First-principles data

DFT (r2SCAN) gives Ta2PbCs2O7 (space group Imm2, No. 44) a splitting of the top two valence bands of 0.01 eV.